Calculated properties

1. normal spinel Al2MgO4, point defect Pt_Al: HSE06 (remark: this charge state isn't settled) closest platinum–oxygen distance, charge state +1 1.99 angstrom, off-center distance of the Pt dopant, charge state +1 0.01 angstrom, closest platinum–oxygen distance, charge state 0 2.02 angstrom, off-center distance of the Pt dopant, charge state 0 0.01 angstrom, closest platinum–oxygen distance, charge state -1 2.03 angstrom, off-center distance of the Pt dopant, charge state -1 0.00 angstrom
2. rhombohedral AlLaO3 (R-3c), point defect Pt_La: HSE06 closest platinum–oxygen distance, charge state +3 1.96 angstrom, off-center distance of the Pt dopant, charge state +3 0.90 angstrom, closest platinum–oxygen distance, charge state +1 1.89 angstrom, off-center distance of the Pt dopant, charge state +1 0.96 angstrom, closest platinum–oxygen distance, charge state 0 2.04 angstrom, off-center distance of the Pt dopant, charge state 0 0.91 angstrom